DFT results

Ag₅Cu₆Al (Cm)
functional: PBEsol
remark: doubtful
electronic density of states near the Fermi level (within about 0.4 eV): 0.281 states/eV per atom